the study of a defect (r²SCAN+rVV10, along one configuration coordinate) gives a Be_Al center in monoclinic Al3SbBr6 in P2_1, No. 4 a room-temperature width of the acceptor's emission band of 0.48 eV and a defect's Huang-Rhys factor of 19.6.
DFT-r2SCAN gives an O_i center in orthorhombic K2MgSiO4 in Pca2_1, No. 29 a binding energy of one added O atom of -0.81 eV, a volume that one added O atom takes up of 10.9 Å³ and a change of the cell's net moment with one O atom added of 0.00 μB.
r²SCAN+U predicts that LiMg7V15PO32 in P1 has a density of 4.18 g/cm³ and an energy above competing phases of 45 meV/atom.
DFT-r2SCAN gives monoclinic CaPbV2O8 in C2, No. 5 a volume of 13.3 Å³/atom.